Calculated properties

compound; space group; method; D(E) averaged from about 0.4 eV below to about 0.4 eV above E_F [states/eV per atom]
YbCuSb; Cmc2₁; r2SCAN; 0.057